Calculated properties

Formula & System & Method & Remark & Result \\
\hline
α-quartz SiO₂(0001) with 9.7 Q2 silanols (OH groups) per nm² & etch step (*O)SiF3 + H2O(g) → *OH + SiF3(OH)(g) (H2O breaking the last Si-O back bond; once the site has reacted with 1 HF), lateral cell area of 1.44 nm² & transition-state theory on ωB97M-V//r2SCAN+rVV10 with a CCSD(T) cluster correction & r2SCAN+rVV10 missed its lab check on barriers & log10 r (r in s⁻¹ per free site) from the gas phase at 1 Torr, 25 °C -16.6; log10 r (r in s⁻¹ per free site) from the gas phase at 1 Torr, 250 °C -9.1; log10 r (r in s⁻¹ per free site) from the gas phase at 1 Torr, 600 °C -5.0; log10 of the first-order rate constant in s⁻¹ for reaction of the adsorbed reactant at 25 °C -8.2; log10 of the first-order rate constant in s⁻¹ for reaction of the adsorbed reactant at 250 °C 0.9 \\
otherwise H-saturated Si(110) & reaction H2O(g) → OH* + H* (dissociative adsorption) at two bonded surface atoms (bare Si and bare Si), 1.25 nm² slab cell & transition-state theory on HSE06-D3(BJ)//r2SCAN+rVV10 with a CCSD(T) cluster correction & r2SCAN+rVV10 missed its lab check on barriers & log10 r (r in s⁻¹ per free site), from the gas phase at 1 Torr and 400 °C 3.5; log10 r (r in s⁻¹ per free site), from the gas phase at 1 Torr and 600 °C 3.2; log10 r (r in s⁻¹ per free site), from the gas phase at 1 Torr and 800 °C 3.0; log10 r (r in s⁻¹ per free site), from the gas phase at 1 Torr and 1000 °C 3.0; log₁₀ of the first-order rate constant for reaction from the adsorbed state, in s⁻¹, at 400 °C 8.7; log₁₀ of the first-order rate constant for reaction from the adsorbed state, in s⁻¹, at 600 °C 9.6 \\